Relaxed structures from a DFT study of the aqueous cleavage of the Si-H bond of SiH(GeH3)(OH)-H (a cluster model of SiGe) by F⁻; 3 further explicit waters

They can include metastable forms and fragments. Learned potentials proposed many of the starting structures.

The reactants' complex (1 F, 1 Ge, 12 H, 4 O and 1 Si atoms, charge -1, singlet), relaxed in B3LYP-D4 in a continuum of water:
19
pbc="F F F"
O -1.302 1.17 1.021
Si 0.05 1.366 1.947
Ge 2.05 1.579 0.646
H 0.223 0.241 2.908
F -1.235 -0.729 -0.676
O -3.387 -2.107 -1.287
O 0.285 0.249 -2.603
O 0.64 -2.212 0.464
H -1.305 0.422 0.349
H -0.157 2.61 2.733
H 1.948 2.747 -0.359
H 3.265 1.851 1.561
H 2.361 0.3 -0.165
H -3.09 -2.825 -1.864
H -2.562 -1.599 -1.07
H 1.146 0.375 -2.178
H -0.289 -0.119 -1.885
H -0.067 -1.671 0.032
H 1.426 -1.647 0.423

The products' complex (1 F, 1 Ge, 12 H, 4 O and 1 Si atoms, charge -1, singlet), relaxed in B3LYP-D4 in a continuum of water:
19
pbc="F F F"
O 0.58 1.032 -0.636
Si -0.947 1.366 -0.903
Ge -2.199 -0.526 -1.687
H -1.261 -0.575 2.036
F -1.116 2.492 -2.104
O 2.674 -1.13 1.669
O 1.774 1.539 1.658
O 1.408 -1.472 -0.825
H 1.067 -0.527 -0.79
H -1.633 2.027 0.246
H -2.072 -1.728 -0.722
H -1.693 -1.008 -3.067
H -3.71 -0.228 -1.84
H 2.26 -1.373 0.811
H 2.409 -0.189 1.778
H 1.282 1.387 0.793
H 1.082 1.672 2.322
H 0.612 -2.022 -0.762
H -0.518 -0.737 2.025

An intermediate (1 F, 1 Ge, 12 H, 4 O and 1 Si atoms, charge -1, singlet), relaxed in B3LYP-D4 in a continuum of water:
19
pbc="F F F"
O 0.346 -0.139 2.266
Si 0.452 1.181 1.039
Ge 1.915 -0.007 -0.462
H 1.098 2.164 1.954
F 0.405 2.501 -0.259
O -1.007 -2.085 1.006
O -1.706 -1.111 -1.482
O -1.439 1.638 -2.112
H 1.199 -0.448 2.605
H -1.029 1.144 0.929
H 2.369 -1.404 0.044
H 1.309 -0.243 -1.868
H 3.226 0.784 -0.725
H -1.796 -2.29 1.529
H -0.51 -1.402 1.538
H -1.453 -1.431 -0.581
H -1.073 -1.541 -2.076
H -0.778 1.996 -1.483
H -1.528 0.692 -1.861

An intermediate (1 F, 1 Ge, 12 H, 4 O and 1 Si atoms, charge -1, singlet), relaxed in B3LYP-D4 in a continuum of water:
19
pbc="F F F"
O 1.323 0.871 -1.202
Si 2.151 -0.507 -0.923
Ge 1.017 -2 0.556
H -2.265 1.383 0.193
F 3.584 -0.137 -0.224
O 0.019 1.976 0.761
O -2.572 -0.557 1.754
O -1.501 0.415 -2.039
H 0.848 1.334 -0.434
H 2.503 -1.078 -2.242
H 1.922 -3.193 0.925
H 0.613 -1.269 1.852
H -0.257 -2.54 -0.12
H -0.961 1.757 0.545
H 0.068 2.945 0.752
H -1.681 -0.926 1.86
H -2.441 0.215 1.124
H -1.835 0.781 -1.171
H -0.536 0.531 -1.97
